Simulation summary

| formula | case | method | remark | result |
|---|---|---|---|---|
| gas-phase dissociative electron attachment e⁻ + AlCl2(hfac) → AlCl(hfac) + Cl⁻ | hfac: hexafluoroacetylacetonato | ωB97M-V//ωB97X-D3(BJ) | not checked against measurements | thermochemical onset at 0 K 0.92 eV |
| low-density amorphous InGaZnO4 (5.24 g/cm³) with one O atom replaced by F | on a threefold O site with Ga (1.84, 1.84 Å) and Zn (2.04 Å) neighbors in the defect-free host, Fermi energy at the conduction band edge, with respect to ½F2 and ½O2 | DD-PBE0 | a learned potential made the glass; not checked against measurements; one site in one model; the ion has left its site, so it's more like an interstitial near a neutral vacancy | charged-state formation energy (q = -1) 0.06 eV |
| amorphous In-Ga-Zn oxide (In:Ga:Zn = 2:2:1) | O atom (bonded to 2 In and 1 Ga at 1.98 to 2.10 Å), defect-free, quenched sample 2 | r2SCAN | such values missed their lab check; a learned potential made the glass | ¹⁷O quadrupole coupling constant (C_Q) 5.71 MHz; asymmetry η_Q of the quadrupole coupling tensor 0.62 |
| amorphous In-Ga-Zn oxide (In:Ga:Zn = 2:1:2) | O atom (bonded to 1 Ga and 2 Zn at 1.84 to 1.92 Å), defect-free, quenched sample 4 | r2SCAN | such values missed their lab check; a learned potential made the glass | ¹⁷O quadrupole coupling constant (C_Q) 5.17 MHz; asymmetry η_Q of the quadrupole coupling tensor 0.44 |
| the gas-phase ligand exchange TaI5 + SiH2Cl2 → TaClI4 + SiH2ClI | - | transition-state theory with Eckart tunneling on PW6B95-D3(BJ)//ωB97X-D3(BJ) | not checked against measurements | log10 of the bimolecular rate constant in cm³/(molecule·s) at 100 °C (high-pressure limit) -23.3; log10 of the bimolecular rate constant in cm³/(molecule·s) at 200 °C (high-pressure limit) -21.6; log10 of the bimolecular rate constant in cm³/(molecule·s) at 300 °C (high-pressure limit) -20.5; log10 of the bimolecular rate constant in cm³/(molecule·s) at 400 °C (high-pressure limit) -19.7 |
| beta-Si3N4 | vacant N lattice site, N 2c site on the threefold axis, +1 charge state, free-carrier scattering neglected, directionally averaged | PBEsol (partly with r2SCAN force constants) + T-matrix and Boltzmann transport | the same calculation in r2SCAN missed its lab check on dopants that give free carriers; the defect's scattering is probably a little low; this method makes the pure crystal's conductivity far too high; a defect's relative effect may be much too large; a lower structure may have been missed; this charge state may not be the stable one | defect concentration giving Δκ_L/κ_L,0 = −10% at 300 K 7.8e+18 cm⁻³; defect concentration giving Δκ_L/κ_L,0 = −50% at 300 K 1.3e+20 cm⁻³ |
| solid Ga(C14H26N3)(Me)2 (C14H26N3 has SMILES CC(C)(C)NCc1ccc(CNC(C)(C)C)[n-]1) | hypothetical molecular crystal, P-1, primitive cell containing 2 f.u., structure prototype: the Al analog | rev-vdW-DF2 | - | mass per unit volume 1.243 g/cm^3 |
| the gas-phase dissociative ionization e⁻ + CuH(vtms) → Cu(vtms)⁺ (rearranged) + H + 2 e⁻ | vtms: vinyltrimethylsilane | PBE0-D3(BJ)//ωB97X-D3(BJ) | not checked against measurements | thermochemical onset at 0 K 8.81 eV |